Crystal & System & Functional & Remark & Mean tilt of the tails from the surface normal [degrees] \\
\hline
clean NiAl(110) surface & ordered monolayer of the phosphonic acid C12H27O3P (R-PO(OH)2 → RPO3* + H2, R = dodecyl), 3.46 molecules per nm², 2 per cell & rev-vdW-DF2 & this kind of calculation missed its lab check; such tilts were far too large; the molecules pull a cation off the surface, and may etch it & 54.5 \\